Calculated properties

We ran r2SCAN+rVV10 on Y5S7(101) [C2/m] and found that its workfunction is 3.90 eV. We ran DFT-r2SCAN on Pt15Sc16RhO56 [R-3m] and found that its ΔE_f is -2.15 eV/atom. We ran r2SCAN+rVV10 on γ-lithium beryllium silicate and found that its electron density-of-states effective mass is 0.57 m0, its hole density-of-states effective mass is 2.54 m0, its smallest vertical gap to the next band up among states near the conduction band edge is 2.69 eV, its smallest principal value of the conduction-band effective mass tensor is 0.57 m0, its effective electron mass m_n* in the direction of largest mass is 0.59 m0 and its energy separation between the CBM and the opposite-spin conduction band edge is 0.00 eV. When V5Ge3B [P63/mcm] is calculated with DFT-r2SCAN, the calculated band gap is 0.00 eV. We ran DFT-r2SCAN on FeCo4Ga(01-12) [P3m1] and found that its surface energy σ is 2.13 J/m^2. When Ag2HgGeTeS3 [Cm] is calculated with DFT-HSE06, the N_v*K* for holes (HSE06) is 3.1, the m_h* in the lightest direction (HSE06) is 0.35 m0, the largest eigenvalue of the HSE06 hole effective mass tensor is 3.97 m0, the minimum same-k energy spacing between the topmost valence band and the next near the valence band maximum in HSE06 is 0.39 eV, the assured hole complexity factor calculated with the HSE06 hybrid functional is 3.1 and the assured HSE06 hole DOS effective mass is 1.65 m0. When half-Heusler YPdSb is calculated with r2SCAN+rVV10, the density ρ is 7.49 g/cm^3, the formation energy with respect to competing phases is -129 meV/atom and the cohesive energy per atom is 5.09 eV/atom. When In2TeS2 [R3m] is calculated with DFT-HSE06, the calculated minimum vertical gap between the valence and conduction bands is 1.50 eV and the calculated SOC-corrected band gap is 1.16 eV.